Computed values

crystal  space group  case  functional  result
Cs2U2O7  C2/m, monoclinic  (001) face, terminated by Cs over O, from the bulk band edges  HSE06  ionization potential 4.98 eV
ordered ZnSe0.75S0.25  P-43m, cubic  S_{i} center  r2SCAN with HSE06 band edges  transition level above valence band (+1/0) 0.65 eV; transition level below conduction band (+1/0) 1.93 eV; transition level above valence band (0/-2) 2.50 eV; transition level below conduction band (0/-2) 0.08 eV